According to WC, Au₂In₂Bi in P3m1 has a DOS within ~0.2 eV of EF of 0.430 states/eV per atom.
According to r²SCAN, Hf₄AlC₂Se in P6̄m2 ((0001) biaxial strain, ε = -0.75%) has a DOS within ~0.2 eV of EF of 0.179 states/eV per atom, an E_strained − E_unstrained of 1.956 meV/atom and a mean in-plane stress (negative in compression) of -2.630 GPa.